Simulation summary

Crystal & System & Method & Remark & Segregation energy ΔE_seg from a bulk Ru substitutional site (negative if bound) [eV] \\
\hline
hcp Ru (10-12)[1-210] symmetric tilt grain boundary containing Cl & substituting on the most open Ru site, one solute atom per 0.69 nm² & DFT-r2SCAN & this method missed its lab check & -0.72 \\